Calculated properties

PBE0-D3(BJ)//ωB97X-D3(BJ) run on the gas-phase ion-pair formation e⁻ + Zr(OMe)3(OSiMe3) → Zr(OMe)2(OSiMe3)⁺ (rearranged) + OCH3⁻ + e⁻ (remark: not checked against measurements) finished: thermochemical threshold E_th(0 K) = 8.94 eV
HSE06 run on an O vacancy with added H near the interface of HfO2 on GaN(0001), 0.8 Å into the amorphous HfO2 from interface 1, the Ga face, (0001), of GaN against HfO2 (remark: one site in one model; includes a wider rearrangement of the stack; not checked against measurements) finished: energy required to remove the H atom to a free neutral atom at fixed defect charge +1 = 3.55 eV, energy required to remove the H atom to a free neutral atom at fixed defect charge 0 = 1.05 eV, energy required to remove the H atom to a free neutral atom at fixed defect charge -1 = 2.76 eV, H binding energy E_b (free-atom reference, positive if bound, E_F at the GaN CBM) = 2.35 eV
r²SCAN run on non-crystalline InGaZnO₄, In atom (bonded to 5 O; 3.02 Å from the defect) at an O vacancy holding one H (charge -1; as H on metal; the missing O was bonded to 3 In; nearest metals In at 1.7 Å, In at 1.8 Å, In at 2.2 Å, Zn at 3.1 Å and In at 3.2 Å) (remark: such values missed their lab check, which had only other elements; a learned potential made the glass; it may ionize in a larger cell; metals trap two of the electrons, and in HSE06 such forms are almost never as stable as charge +1) finished: nuclear quadrupole interaction constant C_Q(¹¹⁵In) = 313 MHz, EFG asymmetry parameter η = 0.45
LDA on rescaled PBEsol geometries run on MoSi₂, (3 3 2̄) free surface, C11b-type, unreconstructed (110)-vicinal step, edge termination ranked 3rd in PBEsol energy at mid-range chemical potentials (halfway between the pure-element limits), lowest-coordinated site Mo with CN = 5, −1 Si per step period vs. crystal plus terraces (remark: not checked against measurements) finished: work function φ = 4.08 eV
r2SCAN+rVV10 on rescaled PBEsol geometries run on Cu (space group Fm3̄m), surface step with line direction [11̄2] on the (110) plane, no reconstruction, monolayer-high (remark: this method missed its lab check; not converged with the slab's thickness or the k-mesh; sensitive to numerical error, as the lowest step costs so little) finished: step energy per unit length normalized to that of the step along [11̄0] = 5.72
r2SCAN+rVV10 on rev-vdW-DF2 geometries run on bare Ir(111), ordered monolayer of the alcohol C8H18O (R-OH → RO* + ½ H2, R = octyl), 5.24 molecules per nm², 1 per cell (remark: this kind of calculation missed its lab check; such changes were mostly too negative) finished: change in work function after coating (Δφ) = -1.30 eV
r2SCAN+rVV10 run on Wulff shape of wurtzite (P63mc) GaN, with water at a chemical potential of -1.0 eV from a free molecule's energy at 0 K, built from the faces (0001), (10-10), (11-20) (remark: not checked against measurements) finished: area share of the (101̄0) faces = 17 %, area share of the (0001) faces = 20 %, area share of the (112̄0) faces = 63 %
r²SCAN run on amorphous indium gallium zinc oxide with an atomic ratio of In:Ga:Zn = 1:4:1, O atom (bonded to 2 In and 1 Ga; to 2 In and 2 Ga without the defect; 2.84 Å from the defect) at interstitial H (charge -1; as H on metal; nearest metals Ga at 1.8 Å, In at 1.9 Å, Ga at 2.2 Å, Ga at 3.2 Å and Ga at 3.3 Å) (remark: not checked against measurements; a learned potential made the glass; usually not the lowest form at this charge; includes a lasting rearrangement of the glass; without the cell's charged background, about 0.2 eV higher per unit of positive charge; with the core hole its sign may differ) finished: O 1s binding energy shift in the initial-state approximation, relative to the O mean in the pristine film = -0.40 eV, initial-state O 1s core-level binding energy shift relative to the same atom in the defect-free structure = -0.22 eV
LAK on r2SCAN geometries run on amorphous indium gallium zinc oxide with an atomic ratio of In:Ga:Zn = 2:1:1, O atom (bonded to 1 In, 1 Ga and 1 Zn; 3.14 Å from the defect) at an O vacancy with one H 2.9 Å away (charge -1; as H on metal; the missing O was bonded to 2 In, 1 Ga and 1 Zn; the metals nearest to the vacant site are Ga at 1.6 Å, In at 1.9 Å, Zn at 2.3 Å, In at 2.3 Å and Zn at 3.0 Å) (remark: such values missed their lab check; a learned potential made the glass; it may ionize in a larger cell; metals trap two of the electrons, and in HSE06 such forms are almost never as stable as charge +1) finished: ¹⁷O quadrupolar coupling constant C_Q = 5.13 MHz
r2SCAN+rVV10 run on polar Pca2₁ ZrO₂ containing In on 6.25% of cation sites together with compensating O-site vacancies on 1.56% of O sites, (111) epitaxial film, biaxial strain of +2%, alloy modelled by one Zr₃₀In₂O₆₃ SQS, spatially uniform switching by oxygen transit through the metal planes, via Pbcm finished: V/N_cation at the transition state = 34.39 Å³, computed VBM–CBM gap (at the transition state) = 3.79 eV
r2SCAN+rVV10 run on fluorinated monoclinic HfO2(-111), with 18.3 F per nm², band of the Hf-F stretch of F bonded to three Hf (mixed with the skeletal bend at Hf bonded to four F and three O; skeletal bend at Hf bonded to five F and three O; 3 modes per cell), cell covering 1.3 square nanometres finished: avg. bond length (stretching bonds) = 2.209 Å, axial component of the bond's Cartesian interatomic force constant = 3.6 eV/Å²
HSE06-D3(BJ)//r2SCAN+rVV10 run on hydrogen-passivated silicon (110) surface outside the reaction site, reaction BH3(g) → BH2* + H* (dissociative adsorption) at two top atoms that face each other across a trough (bare Si and bare Si), cell cross-section 1.25 nm² parallel to the surface (remark: not checked against measurements) finished: ΔE_rxn from the separated reactants to the product = -2.20 eV